Computed values

With evGW@r2SCAN, we obtain for monoclinic AlGaS₂Se (No. 8) (-1.2% [010] uniaxial strain) a computed smallest direct gap of 3.807 eV.
Calculations on monoclinic GaAlRbCsS₄ (No. 5) with GGA-PBEsol yield a formation energy of -1.20 eV per atom.